Simulation summary

P42/nmc HfO2(100) with a P6/mmm TaB2(10-11) overlayer; r2SCAN+rVV10; shortest distance across the interface 2.04 Å; dipole potential step across the interface 1.52 eV
Rh(111)/scheelite-type CaWO4(001) stack; r2SCAN+rVV10; interface distance d_int 1.97 Å